DFT results

Formula & System & Theory & Remark & Zn 2p XPS binding energy shift vs. the mean over Zn atoms in the defect-free film [eV] \\
\hline
amorphous InGaZnO$_{4}$ generated with a cooling rate of 3 K/ps & Zn atom (neighbours O at 1.91, 2.09 and 2.09 Å; H at 1.60 Å; nearest metal Ga at 2.82 Å; 1.6 Å from the defect) at an O vacancy holding one H (charge -1; as H on metal; the missing O was bonded to 2 In and 1 Zn; nearest metals In at 1.8 Å, In at 1.8 Å, Zn at 2.0 Å, Ga at 3.0 Å and Ga at 3.4 Å) & LAK ΔSCF on r²SCAN geometries & not checked against measurements; a learned potential made the glass; metals trap two of the electrons, and in HSE06 such forms are almost never as stable as charge +1; without the cell's charged background, about 0.2 eV higher per unit of positive charge & 0.29 \\